{"compound": "bare C54-TiSi2(001) versus methylated amorphous SiO2 (a model of SiOCH), with 2.8 Si-CH3 and 1.4 OH per nm²", "system": "initial uptake of tricarbonyl(2,3-dimethylbutadiene)ruthenium with no inhibitor, precursor at 10 Pa", "method": "transition-state theory on r2SCAN+rVV10 (no better than guessing on published processes)", "remark": "this method missed its lab check on sticking probabilities; first steps on ideal surfaces, not a film's selectivity; one patch of a glass that a learned potential made; the slab has a lower form; the slab may have a lower form; this approach missed its lab check on selectivity; uptake on SiOCH may be too low; uptake on TiSi2(001) may be too high", "log10 of the uptake rate ratio, TiSi2(001) versus SiOCH, 150 °C": 13.3}